Calculated properties

[HSE06-D3(BJ)//r2SCAN+rVV10] amorphous SiO2 with 4.1 OH per 100 Å² of surface, reaction [C4H12NSi]* + Mo(MeCp)(CO)2(NO) → [C4H12NSi]Mo(MeCp)(CO)(NO)* + CO (Mo(MeCp)(CO)2(NO) = dicarbonyl(methylcyclopentadienyl)(nitrosyl)molybdenum) at a full inhibitor layer of bis(dimethylamino)dimethylsilane (bound by SiMe2(NMe2)2 + H* → SiC4H12N* + C2H7N; 2.1 per nm²), less one molecule per cell,, 1.45 nm² of surface per supercell (remark: not checked against measurements; an unconfirmed saddle; one patch of a glass that a learned potential made; the reference layer relaxed to a lower form; the slab has a lower form): apparent barrier (transition state vs. separated reactants) = 1.55 eV, activation energy from the adsorbed state = 2.40 eV
[HSE06-D3(BJ)//r2SCAN+rVV10] amorphous Al2O3 with 7.2 OH per nm², reaction MoCl5 → MoCl4* + Cl* at a full inhibitor layer of FC6H4NH2 (bound by FC6H4NH2 + OH* → C6H5NF* + H2O; 3.6 per nm²), 1.11 nm² cell (remark: not checked against measurements; its electronic state is in doubt; one patch of a glass that a learned potential made; the slab has a lower form): reaction energy to the adsorbed products, relative to the separated reactants = -0.42 eV
[ωB97M-V//r2SCAN+rVV10] hydroxylated hexagonal La2O3(0001), with 10.0 OH per nm², reaction O-H* + Ru(tmm)(CO)3 → O-Ru(CO)3(tmm·H)* (Ru(tmm)(CO)3 = tricarbonyl(trimethylenemethane)ruthenium), 1.20 nm² cell (remark: r2SCAN+rVV10 missed its lab check on barriers; includes a rearrangement of the surface; the saddle may be that of another motion; the slab has a lower form; the surface has many forms, and lower ones may exist): activation energy from the adsorbed state = 1.22 eV
[transition-state theory on HSE06-D3(BJ)//r2SCAN+rVV10] hydroxylated rutile SnO2(110) carrying 4.7 terminal OH per nm² and 4.7 bridging OH per nm², reaction O-H* + Ru(EtCp)2 → O-Ru(EtCp)* + EtCpH (Ru(EtCp)2 = bis(ethylcyclopentadienyl)ruthenium), surface cell area 1.29 nm², p = 10 Pa (remark: r2SCAN+rVV10 missed its lab check on sticking probabilities; sensitive to the slab's thickness): decadic logarithm of the reaction probability per incident molecule at 250 °C = -18.8
[transition-state theory on r2SCAN+rVV10] amorphous Si3N4 with 4.3 NH2 and 4.3 NH per nm², HfCl4 adsorbed on a full inhibitor layer of pinacolborane (bound by HBpin + H* → BC6H12O2* + H2; 1.7 per nm²), 1.16 nm² cell (remark: not checked against measurements; one patch of a glass that a learned potential made; the slab has a lower form; with estimated vibrations): activation energy of non-dissociative desorption at 250 °C (Arrhenius) = 1.64 eV, log10 of the prefactor of molecular desorption in s⁻¹ at 250 °C = 18.3, 150 °C rate constant for desorption as the intact molecule, as log10(k/s⁻¹) = -1.2, 250 °C rate constant for desorption as the intact molecule, as log10(k/s⁻¹) = 2.5, 350 °C rate constant for desorption as the intact molecule, as log10(k/s⁻¹) = 5.0
[transition-state theory on optB88-vdW//r2SCAN+rVV10] amorphous Si2N2O surface terminated with 1.7 NH2, 3.4 OH and 3.4 NH groups per nm², reaction N-H* + Hf(MeCp)2Me(OMe) → N-Hf(MeCp)2Me* + MeOH (Hf(MeCp)2Me(OMe) = methoxo(methyl)bis(methylcyclopentadienyl)hafnium), surface cell area 1.18 nm², p = 10 Pa (remark: r2SCAN+rVV10 missed its lab check on sticking probabilities; its edge-sharing tetrahedra may be unusually reactive; one patch of a glass that a learned potential made; the slab has a lower form; with estimated vibrations): base-10 logarithm of the per-site net rate in s⁻¹ at 150 °C, assuming no competing reactions = -4.6, base-10 logarithm of the per-site net rate in s⁻¹ at 250 °C, assuming no competing reactions = -4.0, base-10 logarithm of the per-site net rate in s⁻¹ at 350 °C, assuming no competing reactions = -4.0, base-10 logarithm of the per-site net rate in s⁻¹ at 450 °C, assuming no competing reactions = -3.9
[transition-state theory on r2SCAN+rVV10 (no better than guessing on published processes)] bare Ru(0001) vs. amorphous Si3N4 at 4.3 F nm⁻² and 4.3 NH nm⁻², initial uptake of bis(cyclopentadienyl)ruthenium with no inhibitor, 10 Pa precursor partial pressure (remark: this method missed its lab check on sticking probabilities; first steps on ideal surfaces, not a film's selectivity; one patch of a glass that a learned potential made; the slab has a lower form; this approach missed its lab check on selectivity; uptake on Ru(0001) may be too high; uptake on fluorinated Si3N4 may be too high): decadic logarithm of the precursor uptake rate on Ru(0001) divided by that on fluorinated Si3N4 at 250 °C = 23.2, decadic logarithm of the precursor uptake rate on Ru(0001) divided by that on fluorinated Si3N4 at 350 °C = 19.3
[transition-state theory on rev-vdW-DF2//r2SCAN+rVV10] amorphous HfO2 with 6.7 × 10¹⁴ F atoms/cm², MoOCl4 adsorbed, 1.19 nm² of surface per supercell (remark: not checked against measurements; one patch of a glass that a learned potential made; the slab has a lower form): activation energy of non-dissociative desorption at 250 °C (Arrhenius) = 1.18 eV, 150 °C rate constant for desorption as the intact molecule, as log10(k/s⁻¹) = 3.7, 250 °C rate constant for desorption as the intact molecule, as log10(k/s⁻¹) = 6.4, 350 °C rate constant for desorption as the intact molecule, as log10(k/s⁻¹) = 8.2, 450 °C rate constant for desorption as the intact molecule, as log10(k/s⁻¹) = 9.4
[rev-vdW-DF2//r2SCAN+rVV10] amorphous WO3 with 4.1 OH per nm² (a model of tungsten's native oxide), carrying the product of MoO2(acac)2 → MoO2(acac)* + acac*, reaction MoO2(acac)* + H2 → (MoO2(acac)·H2)* (with its H-H bond parted), 1.46 nm² of surface per supercell (remark: not checked against measurements; one patch of a glass that a learned potential made; other bonds change too; the path was followed in a higher electronic state; the precursor's own reaction is doubtful): reaction energy to the adsorbed products, relative to the separated reactants = 0.05 eV
[rev-vdW-DF2//r2SCAN+rVV10] wurtzite-structure (B4) CoO(0001) with 5.7 bridging OH per nm², standing in for the native oxide of cobalt, reaction O-H* + Hf(NMe2)4 → O-Hf(NMe2)3* + HNMe2 (Hf(NMe2)4 = tetrakis(dimethylamido)hafnium) at a full inhibitor layer of bis(dimethylamino)dimethylsilane (bound by SiMe2(NMe2)2 + H* → SiC4H12N* + C2H7N; 2.8 per nm²), 1.40 nm² of surface per supercell (remark: not checked against measurements; from a constrained structure, not a true saddle; this method nearly closes the oxide's gap): apparent barrier (transition state vs. separated reactants) = 5.25 eV, activation energy from the adsorbed state = 5.82 eV
[transition-state theory on rev-vdW-DF2//r2SCAN+rVV10] W(110) (clean surface), reaction Hf(OiPr)4 → C12H27HfO4* + H* (by C-H scission; Hf(OiPr)4 = tetraisopropoxohafnium) at a full inhibitor layer of aniline (bound by aniline → C6H6N* + ½ H2; 2.7 per nm²), surface cell area 1.48 nm², p = 10 Pa (remark: not checked against measurements; with estimated vibrations): log10[k(250 °C)/s⁻¹] for the adsorbed precursor state reacting = -1.9
[RPBE//r2SCAN+rVV10] bare cubic-phase TaN(100) with a distortion, reaction Ru(acac)3 → Ru(acac)2* + acac* (Ru(acac)3 = tris(acetylacetonato)ruthenium), 1.54 nm² of surface per supercell (remark: r2SCAN+rVV10 missed its lab check on barriers; a structure isn't fully relaxed; from a constrained structure, not a true saddle; its electronic state is in doubt; the ideal slab's distortion is peculiar to this cell): apparent barrier (transition state vs. separated reactants) = -1.41 eV
[transition-state theory on optB88-vdW//r2SCAN+rVV10] Ru(0001) (clean surface), reaction HfCl4 → HfCl3* + Cl* at a full inhibitor layer of butylphosphonic acid (bound by BuPO3H2 → PC4H10O3* + ½ H2; 5.7 per nm²), less one molecule per cell,, surface cell area 1.57 nm², p = 10 Pa (remark: not checked against measurements; from a constrained structure, not a true saddle; the inhibitors move aside, over an unknown barrier; the reference layer relaxed to a lower form; the top may be a constrained point on the way into the layer; with estimated vibrations): log10[k(250 °C)/s⁻¹] for the adsorbed precursor state reacting = -5.8
[transition-state theory on r2SCAN+rVV10] bare TiN(100), reaction Ru(EtCp)(NC4H4) → C11H12NRu* + H* (by C-H scission, on the surface's metal atoms; Ru(EtCp)(NC4H4) = (ethylcyclopentadienyl)(pyrrolyl)ruthenium), 1.16 nm² cell, gas at 10 Pa (remark: this method missed its lab check on sticking probabilities; a lower, reacted state exists; a structure isn't fully relaxed): log10 A (s⁻¹), reaction from the adsorbed state, 250 °C = 13.4, log10[k(250 °C)/s⁻¹] for the adsorbed precursor state reacting = 4.0
[r2SCAN+rVV10] Co(0001) slab carrying a complete H adlayer in the fcc hollows, MoF6 adsorbed, 0.84 nm² of surface per supercell (remark: not checked against measurements; crowded by its periodic images; the adsorbed molecule is an ion): molecular ΔE_ads (negative for binding) = -0.63 eV
[transition-state theory on HSE06-D3(BJ)//r2SCAN+rVV10 (no better than guessing on published processes)] Ge(100)-(2×1), with one H on each dimer atom versus amorphous SiO2 with 4.1 OH per nm², initial uptake of HfCl4 with no inhibitor, precursor at 10 Pa (remark: r2SCAN+rVV10 missed its lab check on sticking probabilities; first steps on ideal surfaces, not a film's selectivity; one patch of a glass that a learned potential made; the slab has a lower form; this approach missed its lab check on selectivity): uptake-rate ratio of hydrogen-passivated germanium to SiO2 at 350 °C (log10 scale) = -9.3
[HSE06-D3(BJ)//r2SCAN+rVV10] amorphous InGaZnO4 with 6.9 OH per 100 Å² of surface, reaction O-H* + Ru(PhEt)(Et-chd) → O-Ru(Et-chd)(PhEt·H)* (Ru(PhEt)(Et-chd) = (1-ethyl-1,4-cyclohexadiene)(ethylbenzene)ruthenium), 1.16 nm² of surface per supercell (remark: r2SCAN+rVV10 missed its lab check on barriers; a higher saddle may lie on the way; a lower path may exist; an unconfirmed saddle; crowded by its periodic images; one patch of a glass that a learned potential made; the slab has a lower form): activation energy from the adsorbed state = 1.62 eV, apparent barrier (transition state vs. separated reactants) = 0.28 eV
[transition-state theory on HSE06-D3(BJ)//r2SCAN+rVV10] amorphous MoO3 with 4.1 OH per nm² (a model of molybdenum's native oxide), reaction O-H* + Mo(PhEt)2 → O-Mo(PhEt)(PhEt·H)* (Mo(PhEt)2 = bis(ethylbenzene)molybdenum), 1.46 nm² cell, gas at 10 Pa (remark: r2SCAN+rVV10 missed its lab check on sticking probabilities; a higher saddle may lie on the way; a lower path may exist; one patch of a glass that a learned potential made; other bonds change too; with estimated vibrations): log10[k(250 °C)/s⁻¹] for the adsorbed precursor state reacting = -2.6
[r2SCAN+rVV10] bare Cu(110), reaction MoCl5 → MoCl4* + Cl* at a full inhibitor layer of aniline (bound by aniline → C6H6N* + ½ H2; 3.7 per nm²), less one molecule per cell,, 1.08 nm² cell (remark: other bonds change too; the inhibitors move aside, over an unknown barrier): transition-state Mo–Cl distance (reacting atoms) = 3.07 angstrom, transition-state Mo–Cu distance (reacting atoms) = 3.11 angstrom, transition-state Cl–Cu distance (reacting atoms) = 2.18 angstrom
[r2SCAN+rVV10] Rh(111) (clean surface), tetrakis(dimethylamido)hafnium adsorbed, 0.99 nm² of surface per supercell (remark: crowded by its periodic images; r2SCAN+rVV10's magnetism here may be an artefact): nearest-neighbor distance from the molecule's Hf to surface Rh = 2.77 angstrom, nearest-neighbor distance from the molecule's N to surface Rh = 2.17 angstrom, relative lengthening of the molecule's most elongated Hf-N bond upon adsorption = 5 %, net Bader charge of the adsorbed molecule = 0.26 e
[r2SCAN+rVV10] amorphous TiO2 with 4.1 OH per nm², carrying the product of O-H* + Mo(MeCp)(CO)2(NO) → O-Mo(CO)2(NO)* + MeCpH, reaction Mo(CO)2(NO)* + H2 → Mo(CO)(NO)(H2)* + CO, 1.46 nm² of surface per supercell (remark: one patch of a glass that a learned potential made): r(Mo–H) for the bond formed, product structure = 1.78 angstrom
[transition-state theory on optB88-vdW//r2SCAN+rVV10] Si(100)-(2×1), with one H on each dimer atom, carrying the product of Mo(cht)(CO)3 → Mo(cht)(CO)2* + CO, reaction Mo(cht)(CO)2* + H2 → Mo(cht)(CO)(H2)* + CO, surface cell area 1.18 nm², p = 10 Pa (remark: not checked against measurements; the saddle may be that of another motion; with estimated vibrations): base-10 logarithm of the per-site net rate in s⁻¹ at 150 °C, assuming no competing reactions = -16.0, base-10 logarithm of the per-site net rate in s⁻¹ at 250 °C, assuming no competing reactions = -11.9, base-10 logarithm of the per-site net rate in s⁻¹ at 350 °C, assuming no competing reactions = -9.1, base-10 logarithm of the per-site net rate in s⁻¹ at 450 °C, assuming no competing reactions = -7.0